Calculated properties

1. bare Rh(111), ordered monolayer of the thiol C6H6S (R-SH → RS* + ½ H2, R = phenyl), 3.22 molecules per nm², 1 per cell: rev-vdW-DF2 (remark: not checked against measurements) reaction energy per molecule (from the uncoated surface and the gas, negative if favourable) -2.33 eV, reaction energy per area (from the uncoated surface and the gas, negative if favourable) -7.5 eV/nm², work function of the uncoated surface 5.46 eV